| compound | case | theory | remark | ⁷¹Ga QCC (C_Q) [MHz] |
|---|---|---|---|---|
| reduced-density amorphous InGaZnO<sub>4</sub> (ρ = 4.75 g cm⁻³) | Ga atom (bonded to 5 O; 2.73 Å from the defect) at an O vacancy (charge +2; the missing O was bonded to 3 In and 1 Ga; nearest metals In at 2.4 Å, In at 2.6 Å, Ga at 2.7 Å, In at 3.0 Å and Zn at 3.6 Å) | LAK on r²SCAN geometries | such values missed their lab check; a learned potential made the glass; the structure isn't a minimum in HSE06; includes a lasting rearrangement of the glass | -21.2 |